P diffusing along the (11-22)[1-100] STGB of hcp Ru; r2SCAN meta-GGA (remark: this method missed its lab check); energy of the substitutional P above the most stable state of P there: 0.00 eV; energy of the pair of substitutional P and a vacancy on Ru sites above the most stable state of P there: 1.58 eV; energy of the P interstitial or interstitialcy above the most stable state of P there: 0.44 eV